## triclinic ordered Zr0.25Ti0.75S2 (P1, triclinic)
HSE06 hybrid DFT results
remark: doubtful: it includes the strain energy of another functional's geometry
energy of mixing ΔE_mix (reference states: TiS2 and ZrS2, both in space group P21/c): 15.02 meV per atom